First-principles data

* hydroxylated monoclinic HfO2(001), with 7.6 bridging OH per nm², O atom (bonded to 2 H, and to Hf of the surface; donating 2 H bonds to O) of intact adsorbed H2O, coverage 0.95 per nm²: PBEsol ΔSCF on r2SCAN+rVV10 geometries (remark: its lab check passed, but had no case like this) BE(O 1s) relative to E_vac of the surface prior to adsorption (single-line experimental calibration) 538.79 eV, oxygen 1s core-electron binding energy shift (ΔCEBE) from the same level in the substrate 3.38 eV